Simulation summary

Formula  Symmetry  Case  Functional  Remark  Result
wurtzite AlN  P63mc  S on N's site next to a vacancy of Al, charge -1, spin 1/2, about C1 symmetry, nucleus: N with 3 Al at 1.87 to 1.89 Å, with the most spin  r²SCAN on HSE06 geometries  in a test radical the isotropic part was over 25% off the all-electron value  isotropic hyperfine parameter A_iso of ¹⁴N 52.6 MHz; ¹⁴N dipolar HFCC A_dip (A∥ = A_iso + 2A_dip) 37.0 MHz
wurtzite GaN  P63mc  Cd on Ga's site next to Cd on Ga's site, charge -1, spin 1/2, about Cs symmetry, nucleus: N with 2 Ga at 1.89 Å and 2 Cd at 2.19 Å, with the most spin  HSE06  -  isotropic hyperfine parameter A_iso of ¹⁴N 21.9 MHz; ¹⁴N dipolar HFCC A_dip (A∥ = A_iso + 2A_dip) 29.1 MHz; e²Qq/h (¹⁴N) 4.26 MHz; EFG asymmetry (Vxx − Vyy)/Vzz 0.26; site spin magnetisation (Voronoi-cell integration) 0.610 electrons; PAW-sphere s spin population of the atom 0.016 electrons
boron nitride (BN)  F-43m  complex formed by a vacancy on the B sublattice and a C substitutional on B, charge 0, spin 1, about Cs symmetry, nucleus: N with 3 B at 1.51 to 1.52 Å, 2.75 Å from the atom with the most spin, mean of 2 alike  HSE06  -  isotropic hyperfine parameter A_iso of ¹⁴N 26.4 MHz; ¹⁴N dipolar HFCC A_dip (A∥ = A_iso + 2A_dip) 14.4 MHz; e²Qq/h (¹⁴N) 1.54 MHz; EFG asymmetry (Vxx − Vyy)/Vzz 0.12; site spin magnetisation (Voronoi-cell integration) 0.538 electrons; PAW-sphere s spin population of the atom 0.025 electrons